With DFT-HSE06, we obtain for a nickel substitutional on platinum (5-fold site) in tetragonal SrPt$_{3}$Ga$_{4}$ (P4/mmm, No. 123) (16.7% Ni doping) a near-Fermi-level density of states (DOS, window half-width ≈ 0.4 eV) of 0.370 states/eV per atom.
With MGGAC, we obtain for monoclinic ZrTaSn$_{2}$S$_{8}$ (P2/m, No. 10) a near-Fermi-level density of states (DOS, window half-width ≈ 0.4 eV) of 0.233 states/eV per atom.